r²SCAN+rVV10 run on TiSbS4 (P2/m) finished: unscreened plasma frequency = 2.78 eV, root-mean-square Fermi velocity = 3.92 ×10⁵ m/s, ρ0 × λ = 29.6 ×10⁻¹⁶ Ω m², ωp,min = 0.65 eV, max. plasma freq. = 4.06 eV, product of bulk resistivity and mean free path (ρ0λ) along the optimal axis = 16.0 ×10⁻¹⁶ Ω m²
DFT (r2SCAN) run on Ga4Ag4Cu (I4/mmm) finished: real dielectric function ε1(633 nm) = -23, dielectric loss factor ε″ at 633 nm wavelength = 21
DFT (r2SCAN) run on SnGa3Sc4 (Imm2) finished: L* value = 73, CIELAB a* = 5, CIELAB b* (+ yellow, − blue) = 6, CIELAB chroma C* = 8
r²SCAN+U shifted to the HSE06 gap run on CaFeSbO5 (C2/c) finished: refractive index n (λ → ∞) = 1.90, ε∞ = 3.60, real refractive index (589 nm) = 1.94, long-wavelength refractive-index anisotropy = 0.075, birefringence Δn at 589 nm = 0.084, reciprocal dispersive power = 28
DFT (r2SCAN) run on Pt3Nb2 (Immm) finished: interband contribution to ε2 at 0.5 eV = 50, interband contribution to ε2 at 0.75 eV = 36, interband contribution to ε2 at 1 eV = 35, interband contribution to ε2 at 1.25 eV = 28, interband contribution to ε2 at 1.5 eV = 25, interband contribution to ε2 at 2 eV = 21
DFT (r2SCAN) run on IrAcRa2O6 (C2/m) finished: total magnetic moment per atom = 0.20 μ_B/atom
r²SCAN+rVV10 run on Al2MnTe4 (Pnma) finished: energy above hull (E_hull) = 21 meV per atom, atomisation energy per atom = 3.52 eV atom⁻¹, D_calc = 5.05 g cm⁻³, SOC-corrected formation energy = -0.518 eV atom⁻¹
DFT (r2SCAN) run on PuMn2Ba2N6 (R-3m) finished: electric field gradient Vzz at Ba = 9.27 ×10²¹ V/m², EFG asymmetry parameter η at the Ba site = 0.00, magnitude of the Ba quadrupole coupling constant = 52.9 MHz, highest ν_NQR(Ba) = 26.5 MHz, electric field gradient Vzz at Mn = 6.49 ×10²¹ V/m², EFG asymmetry parameter η at the Mn site = 0.00
hybrid DFT (HSE06) run on Al2BaGe2 (Pnma) finished: calculated electronic band gap = 0.00 eV
DFT (r2SCAN) run on Ba2Pt4GaGe3 (P-4m2) finished: Ba 5p PDOS per atom integrated over occupied states = 6.0, band center ε_5p − EF of occupied Ba states = -13.18 eV, Pt 5d PDOS per atom integrated over occupied states = 9.1, band center ε_5d − EF of occupied Pt states = -3.44 eV, Ga 4s PDOS per atom integrated over occupied states = 1.4, band center ε_4s − EF of occupied Ga states = -6.27 eV
r²SCAN+rVV10 run on CH5B9Br5Cs (P4/nmm) finished: Br 4p PDOS per atom integrated over occupied states = 5.2, DOS-weighted average of E − E_VBM over occupied Br 4p states = -1.99 eV
r²SCAN+rVV10 run on Cd2Eu2As3 (C2/m) finished: interband contribution to ε2 at 3 eV = 12, interband contribution to ε2 at 5 eV = 9.6
DFT (r2SCAN) run on Zr4C2SbS (P-6m2) finished: calculated electronic band gap = 0.00 eV
r²SCAN+U+rVV10 run on V2CsBr6 (C2/m) finished: minimum vanadium–bromine bond distance d_min = 2.58 Å, minimum cesium–bromine bond distance d_min = 3.56 Å
DFT (r2SCAN) run on Al5Ca4 (P6_3/mmc) finished: elastic stiffness constant C11 = 96.0 GPa, elastic stiffness constant C12 = 20.5 GPa, elastic stiffness constant C13 = 23.2 GPa, elastic stiffness constant C33 = 69.8 GPa, elastic stiffness constant C44 = 19.7 GPa
r²SCAN+rVV10 run on La6SbAs2Te3 (C2/m) finished: electric field gradient Vzz at Sb = 2.03 ×10²¹ V/m², EFG asymmetry parameter η at the Sb site = 0.25, magnitude of the Sb quadrupole coupling constant = 26.7 MHz, highest ν_NQR(Sb) = 7.92 MHz, electric field gradient Vzz at As = 0.96 ×10²¹ V/m², EFG asymmetry parameter η at the As site = 0.66
r²SCAN+rVV10 run on La2AsSe (I41/amd) finished: density of states at the Fermi level = 0.38 per eV per atom
DFT (r2SCAN) run on Sr3In2 (C2/c) finished: In 5s PDOS per atom integrated over occupied states = 1.5, band center ε_5s − EF of occupied In states = -5.11 eV, In 5p PDOS per atom integrated over occupied states = 3.2, band center ε_5p − EF of occupied In states = -1.09 eV
r²SCAN+rVV10 run on AuPtTe4 (C2/m) finished: average Bader charge of Pt = -0.43 e, average Bader charge of Au = -0.30 e, average Bader charge of Te = 0.18 e
DFT (r2SCAN) run on CsCu(SO4)2 (C2/m) finished: calculated direct gap Eg^dir = 0.80 eV
r²SCAN+rVV10 run on Pd2Se3 (Pmmn) finished: valence band DOS mass = 1.4 m₀, effective density of states at the valence band edge at 300 K = 4.4e+19 cm^-3, splitting of the top two valence bands = 0.46 eV
DFT (r2SCAN) run on MnTiZr (Imma) finished: ρλ along the worst axis = 23.5 ×10⁻¹⁶ Ω m², degree of spin polarization of the current = 26 %
DFT (r2SCAN) run on ScHoS3 (Pnma) finished: mh* (∥ b) = 0.29 m₀, hole eff. mass (c direction) = 1.4 m₀, hole effective mass along the a axis = 2.1 m₀
r²SCAN+U run on Y2FeRuO7 (Imma) finished: shear modulus = 97.2 GPa, Young's modulus = 249 GPa, Poisson's ratio (μ) = 0.28, D_calc = 5.70 g cm⁻³, bulk modulus B = 190 GPa, universal anisotropic index = 0.03